DFT results

Compound & Case & Functional & Remark & Result \\
\hline
3C-SiC (F-43m) containing 1.5×10²¹ cm⁻³ of substitutional Mn_Si (3.12% of the Si sublattice) & periodic neutral impurities, r2SCAN lattice of the undoped host, spin-orbit coupling neglected & TASK on r²SCAN geometries & not checked against measurements & calculated centre of gravity of the majority-spin impurity band in the band gap above the top of the valence band 1.43 eV; calculated energy of the in-gap impurity band bottom in the majority-spin channel with respect to the valence band edge 1.20 eV; calculated energy above E$_v$ of the top of the majority-spin impurity band in the band gap 1.59 eV; occupation of the spin-up (majority) impurity band in the bandgap 33 %; Mn character of the majority-spin in-gap impurity band 43 %; contribution from the neighbours of Mn to the impurity band in the band gap (majority spin) 28 % \\
2H-stacked MoS$_2$ (P63/mmc) in which iodine substitutes for 1% of the sulfur atoms (impurity density 3.7×10²⁰ cm⁻³) & layered crystal in bulk form, neutral dopant superlattice, r2SCAN+rVV10 cell parameters of the undoped host, SOC excluded & r²SCAN on r²SCAN+rVV10 geometries & not checked against measurements; its carriers are neither clearly free nor bound & calculated centre of gravity of the majority-spin impurity band in the band gap above the top of the valence band 0.94 eV; calculated energy of the in-gap impurity band bottom in the majority-spin channel with respect to the valence band edge 0.87 eV; calculated energy above E$_v$ of the top of the majority-spin impurity band in the band gap 1.00 eV; occupation of the spin-up (majority) impurity band in the bandgap 47 %; I character of the majority-spin in-gap impurity band 9 %; contribution from the neighbours of I to the impurity band in the band gap (majority spin) 49 % \\
Re-doped β-Ga$_2$O$_3$ (C2/m, 4.17% of Ga sites substituted, 1.6×10²¹ cm⁻³) & neutral impurity under periodic boundary conditions, site surrounded by 6 O, site-symmetry group m (C$_s$), cell held at the undoped r2SCAN lattice, without spin-orbit coupling & LAK on r²SCAN geometries & not checked against measurements; dopant states pin the Fermi level, so the carrier count is an estimate & calculated centre of gravity of the majority-spin impurity band in the band gap above the top of the valence band 2.42 eV; calculated energy of the in-gap impurity band bottom in the majority-spin channel with respect to the valence band edge 2.19 eV; calculated energy above E$_v$ of the top of the majority-spin impurity band in the band gap 2.67 eV; occupation of the spin-up (majority) impurity band in the bandgap 100 %; Re character of the majority-spin in-gap impurity band 77 %; contribution from the neighbours of Re to the impurity band in the band gap (majority spin) 15 % \\
2H-stacked MoTe$_2$ (P63/mmc) in which rhenium substitutes for 3.12% of the molybdenum atoms (impurity density 4.1×10²⁰ cm⁻³) & layered bulk, q = 0 dopants in a periodic supercell, cell fixed at the host r2SCAN+rVV10 lattice, dopant site mm2, spin-orbit coupling not included & LAK on r²SCAN+rVV10 geometries & not checked against measurements; another form is close in energy, and other methods may prefer it & calculated centre of gravity of the majority-spin impurity band in the band gap above the top of the valence band 0.41 eV; calculated energy of the in-gap impurity band bottom in the majority-spin channel with respect to the valence band edge 0.37 eV; calculated energy above E$_v$ of the top of the majority-spin impurity band in the band gap 0.47 eV; occupation of the spin-up (majority) impurity band in the bandgap 100 %; Re character of the majority-spin in-gap impurity band 21 %; contribution from the neighbours of Re to the impurity band in the band gap (majority spin) 10 % \\
heavily doped AlAs (F-43m) with 1.56% substitution of Al by C ([C] = 3.4×10²⁰ cm⁻³) & periodic neutral impurities, r2SCAN lattice of the undoped host, spin-orbit coupling neglected & TASK on r²SCAN geometries & not checked against measurements & calculated centre of gravity of the majority-spin impurity band in the band gap above the top of the valence band 1.41 eV; calculated energy of the in-gap impurity band bottom in the majority-spin channel with respect to the valence band edge 1.14 eV; calculated energy above E$_v$ of the top of the majority-spin impurity band in the band gap 1.48 eV; occupation of the spin-up (majority) impurity band in the bandgap 96 %; C character of the majority-spin in-gap impurity band 25 %; contribution from the neighbours of C to the impurity band in the band gap (majority spin) 44 % \\
Zn$_2$SnO$_4$ (P$_{4122}$) with Ce replacing 12.5% of the Zn atoms, i.e. 3.1×10²¹ Ce atoms per cm³ & periodically repeated neutral dopants, site with 4 O neighbors, r2SCAN lattice constants of the pristine host, no SOC & HSE06 on r²SCAN geometries & not checked against measurements & calculated centre of gravity of the majority-spin impurity band in the band gap above the top of the valence band 2.59 eV; calculated energy of the in-gap impurity band bottom in the majority-spin channel with respect to the valence band edge 2.58 eV; calculated energy above E$_v$ of the top of the majority-spin impurity band in the band gap 2.60 eV; occupation of the spin-up (majority) impurity band in the bandgap 100 %; Ce character of the majority-spin in-gap impurity band 99 %; contribution from the neighbours of Ce to the impurity band in the band gap (majority spin) 1 % \\
Si$_3$Ge:V (P-4m2, [V] = 7.5×10²⁰ cm⁻³, 2.08% of Si sites) & ordered alloy host, neutral periodic dopants, site surrounded by 2 Si and 2 Ge, undoped r2SCAN lattice kept, Wyckoff site symmetry mm2, no SOC & TASK on r²SCAN geometries & not checked against measurements; another form is close in energy, and other methods may prefer it & calculated centre of gravity of the majority-spin impurity band in the band gap above the top of the valence band 0.15 eV; calculated energy of the in-gap impurity band bottom in the majority-spin channel with respect to the valence band edge 0.05 eV; calculated energy above E$_v$ of the top of the majority-spin impurity band in the band gap 0.22 eV; occupation of the spin-up (majority) impurity band in the bandgap 7 %; V character of the majority-spin in-gap impurity band 85 %; contribution from the neighbours of V to the impurity band in the band gap (majority spin) 3 % \\
cerium-doped c-SrTiO$_3$ (Pm-3m) (Ce on 6.25% of Sr sites, 1.0×10²¹ Ce atoms per cm³) & periodic neutral impurities, r2SCAN lattice of the undoped host, spin-orbit coupling neglected & r²SCAN & not checked against measurements; forms that distort the whole host were lower & calculated centre of gravity of the majority-spin impurity band in the band gap above the top of the valence band 1.87 eV; calculated energy of the in-gap impurity band bottom in the majority-spin channel with respect to the valence band edge 1.85 eV; calculated energy above E$_v$ of the top of the majority-spin impurity band in the band gap 1.88 eV; occupation of the spin-up (majority) impurity band in the bandgap 100 %; Ce character of the majority-spin in-gap impurity band 95 %; contribution from the neighbours of Ce to the impurity band in the band gap (majority spin) 1 % \\
Zn$_2$SnO$_4$ (P$_{4122}$) with Mo replacing 12.5% of the Zn atoms, i.e. 3.1×10²¹ Mo atoms per cm³ & periodically repeated neutral dopants, site with 6 O neighbors, r2SCAN lattice constants of the pristine host, no SOC & HSE06 on r²SCAN geometries & not checked against measurements; the valence band edge is ill-defined & calculated centre of gravity of the majority-spin impurity band in the band gap above the top of the valence band 1.93 eV; calculated energy of the in-gap impurity band bottom in the majority-spin channel with respect to the valence band edge 1.53 eV; calculated energy above E$_v$ of the top of the majority-spin impurity band in the band gap 2.13 eV; occupation of the spin-up (majority) impurity band in the bandgap 100 %; Mo character of the majority-spin in-gap impurity band 78 %; contribution from the neighbours of Mo to the impurity band in the band gap (majority spin) 14 % \\
F-43m phase of AlP with C-for-Al substitution at 6.25% of the Al positions (doping level 1.5×10²¹ cm⁻³) & periodic neutral impurities, r2SCAN lattice of the undoped host, spin-orbit coupling neglected & r²SCAN & not checked against measurements & calculated centre of gravity of the majority-spin impurity band in the band gap above the top of the valence band 1.55 eV; calculated energy of the in-gap impurity band bottom in the majority-spin channel with respect to the valence band edge 1.29 eV; calculated energy above E$_v$ of the top of the majority-spin impurity band in the band gap 1.64 eV; occupation of the spin-up (majority) impurity band in the bandgap 90 %; C character of the majority-spin in-gap impurity band 23 %; contribution from the neighbours of C to the impurity band in the band gap (majority spin) 41 % \\
3C-SiC (F-43m) containing 1.5×10²¹ cm⁻³ of substitutional Be_C (3.12% of the C sublattice) & periodic doping, neutral charge state, lattice vectors held at pristine r2SCAN values, -42m symmetry at the dopant, SOC off & LAK on r²SCAN geometries & not checked against measurements; another form is close in energy, and other methods may prefer it; the valence band edge is ill-defined & calculated centre of gravity of the majority-spin impurity band in the band gap above the top of the valence band 0.53 eV; calculated energy of the in-gap impurity band bottom in the majority-spin channel with respect to the valence band edge 0.14 eV; calculated energy above E$_v$ of the top of the majority-spin impurity band in the band gap 0.79 eV; occupation of the spin-up (majority) impurity band in the bandgap 100 %; Be character of the majority-spin in-gap impurity band 24 %; contribution from the neighbours of Be to the impurity band in the band gap (majority spin) 26 % \\
heavily doped GaP (F-43m) with 1.56% substitution of Ga by C ([C] = 3.9×10²⁰ cm⁻³) & periodic neutral impurities, r2SCAN lattice of the undoped host, spin-orbit coupling neglected & LAK on r²SCAN geometries & not checked against measurements & calculated centre of gravity of the majority-spin impurity band in the band gap above the top of the valence band 1.64 eV; calculated energy of the in-gap impurity band bottom in the majority-spin channel with respect to the valence band edge 1.30 eV; calculated energy above E$_v$ of the top of the majority-spin impurity band in the band gap 1.74 eV; occupation of the spin-up (majority) impurity band in the bandgap 57 %; C character of the majority-spin in-gap impurity band 19 %; contribution from the neighbours of C to the impurity band in the band gap (majority spin) 34 % \\